Computed values

* AgCuIn₄ [No. 97], (100)-oriented surface, 13.7 Å thin film: PBE density of states within about 0.2 eV of the Fermi level 0.453 states/eV per atom
* AgAl [R-3m], (11-20) surface, 7.4 Å film: PBE density of states within about 0.2 eV of the Fermi level 0.317 states/eV per atom
* NbWSi₄ [No. 12], (100)-oriented surface, 16.1 Å thin film: PBE density of states within about 0.2 eV of the Fermi level 0.448 states/eV per atom
* ZrPtSi₂ [No. 31]: PBEsol density of states within about 0.2 eV of the Fermi level 0.266 states/eV per atom
* MAX-phase Ta₂GaC, (10-10)-oriented surface, 13.4 Å thin film: PBEsol density of states within about 0.2 eV of the Fermi level 0.433 states/eV per atom
* body-centered cubic V, (311)-oriented surface, 5.0 Å thin film: PBEsol density of states within about 0.2 eV of the Fermi level 1.769 states/eV per atom
* L11 PtPd [R-3m], (11-20) surface, 9.8 Å film: r2SCAN density of states within about 0.2 eV of the Fermi level 1.821 states/eV per atom
* LaBC [No. 107]: r2SCAN+SOC density of states within about 0.2 eV of the Fermi level 0.410 states/eV per atom, mean Fermi velocity 2.346 10⁵ m/s
* Zr₂TiN₃ [No. 71], (001)-oriented surface, 18.9 Å thin film: LDA density of states within about 0.2 eV of the Fermi level 0.467 states/eV per atom
* EuGe2-type CaSi2 [P-3m1], (11-20) surface, 15.5 Å film: LDA density of states within about 0.2 eV of the Fermi level 0.264 states/eV per atom
* Si₃C [No. 156], (11-20)-oriented surface, 10.1 Å thin film: PBEsol density of states within about 0.2 eV of the Fermi level 0.179 states/eV per atom
* B11 TiAg [No. 129], (110)-oriented surface, 4.1 Å thin film: r2SCAN density of states within about 0.2 eV of the Fermi level 1.197 states/eV per atom